cubic NO2 (space group Im-3) by HSE06+D3(BJ) => calculated smallest direct gap 4.595 eV